## Mo1 S8 V2 W1 (P$\bar{6}$m2), ε$_{biax}$ = -3% in the (0001) plane
PBE+D3(BJ) results
strain component in the direction normal to (0001): 1.093 %

## CrTaS4 (P-6m2), +4.5% biaxial strain in the (0001) plane
rev-vdW-DF2 results
strain component in the direction normal to (0001): -1.893 %

## Mo1 S4 Sn1 (P$\bar{6}$m2), ε$_{biax}$ = +1.2% in the (0001) plane
rev-vdW-DF2 results
strain component in the direction normal to (0001): -0.593 %

## beta-ZrNI, ε$_{biax}$ = -1% in the (0001) plane
PBE+D3(BJ) results
strain component in the direction normal to (0001): 0.548 %

## Ag1 Cr1 S2 (R3m), ε$_{biax}$ = -1.5% in the (0001) plane
PBEsol results
strain component in the direction normal to (0001): 1.206 %

## Ga4 In1 N5 (R$\bar{3}$m), ε$_{biax}$ = -1% in the (0001) plane
PBEsol results
strain component in the direction normal to (0001): 0.393 %

## Ga3NO3 (P63/m), -0.5% biaxial strain in the (0001) plane
PBEsol results
strain component in the direction normal to (0001): 0.350 %

## alpha-GaPO$_{4}$ (P3$_{1}$21), ε$_{biax}$ = -1.2% in the (0001) plane
PBE results
strain component in the direction normal to (0001): 0.604 %

## Co1 Ir1 Mo2 (P3m1), ε$_{biax}$ = +0.5% in the (0001) plane
PBEsol results
strain component in the direction normal to (0001): -0.346 %

## Hg1 Mg1 S2 (R3m), ε$_{biax}$ = -3% in the (0001) plane
r2SCAN results
strain component in the direction normal to (0001): 2.743 %

## F3 N3 Ni2 Ti2 (R3), ε$_{biax}$ = +2% in the (0001) plane
PBE results
strain component in the direction normal to (0001): -1.660 %

## Pb3 Si3 Sn2 (R3m), ε$_{biax}$ = +2% in the (0001) plane
PBE results
strain component in the direction normal to (0001): -1.005 %